Q: What does HSE give for a-Si-Al-Y-O-N (cation ratio Si:Al:Y = 72:20:8, N/(N+O) = 0.2) (remark: a learned potential made the glass)?
A: The calculated Eg (with band tails) is 5.13 eV.

Q: What does HSE give for a-Si-Al-Y-O-N (cation ratio Si:Al:Y = 55:27:18, N/(N+O) = 0.2) (remark: a learned potential made the glass)?
A: The calculated Eg (with band tails) is 4.60 eV.

Task: estimate the HSE result for a-AlLaSiOx (Al:La:Si = 44:36:20) (remark: a learned potential made the glass).
Answer: calculated Eg (with band tails) 5.44 eV